First-principles data

rev-vdW-DF2 gives GaBN₂ (#189) (at 0.5 GPa) an electron effective mass m* of 0.39 m₀.
PBE+D4 gives Sb4AlGaN6 (Cm) an electron effective mass m* of 1.13 m₀.
PBE predicts that a sheet of ZrPtS₂Se₂ (+3% uniaxial strain in its plane, at right angles to a shortest lattice vector, other dimensions held) has an electron effective mass m* of 0.44 m₀.
r²SCAN+D3(BJ) gives Sn3PtS6Se2 (Cm) (remark: doubtful) an electron effective mass m* of 0.59 m₀.
PBE predicts that W3MoO12 (I4mm) (+0.75% biaxial strain in the (100) plane) (remark: doubtful: the gap is so narrow that the bands may be inverted) has an electron effective mass m* of 0.22 m₀.
PBE predicts that wurtzite GaN (#186) (+1% uniaxial strain along [11-20], other dimensions held) has an electron effective mass m* of 0.15 m₀. As measured, unstrained GaN (P63mc) has an electron mass of 0.2 m_e.
PBEsol gives hexagonal La₂O₃ (-3% biaxial strain in the (0001) plane) an electron effective mass m* of 1.19 m₀.
rSCAN predicts that a sheet of Bi2Sb4Te9 (+1% biaxial strain in its plane) has an electron effective mass m* of 0.11 m₀.